When H adsorbed on clean Si(100)-p(2×2) with tilted dimers, 1.7 atoms/nm² (1.18 nm² cell) is calculated with RPBE//r²SCAN+rVV10 (remark: r2SCAN+rVV10 missed its lab check on level shifts), the shift of the vacuum level from the unmodified surface (against the potential deep in the slab) is -0.08 eV.

We ran a collision-limit estimate on ωB97M(2)//PBE0-D3(BJ) with Lindemann falloff on the gas-phase reaction Rh(C2H4)2Cp → Rh(C2H4)Cp + C2H4 (remark: not checked against measurements) and found that its log10 of an upper bound on the rate constant in s⁻¹ (300 °C, in 100 Pa of N2) is 1.7.

When F migration by the interstitial mechanism in Co [Fm-3m] (ferromagnetic, at the highest saddle for diffusion in three dimensions, F next to 7 Co) is calculated with RPBE (remark: rough, from a coarse k-mesh), the relaxation volume is 15.4 Å³.

We ran RPBE//rev-vdW-DF2 on the reaction Ru(EtCp)(dmpd)* → Ru(EtCp)* + dmpd* on Ru(0001) precovered with 1.3 dmpd per nm² (1.59 nm² cell, dmpd: 2,4-dimethylpentadienyl) (remark: only an estimate, as no saddle converged; the reactant is unbound in this method, so this means little) and found that its activation barrier from the adsorbed reactant is 2.14 eV.